crystal	space group	theory	result
SrZn3	Pnma, No. 62	r2SCAN	plasma frequency 3.62 eV; rms Fermi velocity 4.71 ×10⁵ m/s; resistivity times mean free path 19.6 ×10⁻¹⁶ Ω m²; lowest plasma frequency 3.34 eV; highest plasma frequency 3.82 eV; resistivity times mean free path along best axis 17.9 ×10⁻¹⁶ Ω m²
Ca3PtCu	Pmmn, No. 59	r2SCAN	resistivity times mean free path along worst axis 28.8 ×10⁻¹⁶ Ω m²